bare Ru(0001) slab, surface Ru atom (bonded to 9 Ru, and to C of the adsorbate; level with the adsorbate-free surface's top heavy atom; one of 3 alike) beside the adsorbed product of the step Ru(dmbd)(CO)3 → C9H9O3Ru* + H* (Ru(dmbd)(CO)3 dissociates at a C-H bond of one of the diene's methyls; dmbd = 2,3-dimethylbutadiene), 0.99 nm⁻² coverage / r²SCAN on r²SCAN+rVV10 geometries (remark: the product may have lower forms) / atoms-in-molecules (AIM) charge on Ru in the ground state: 0.05 e / final-state partial charge on Ru from Bader analysis, including the charge of the core hole: -0.23 e / difference between the highest and lowest initial-state Ru 3d5/2 shifts of like atoms: 0.07 eV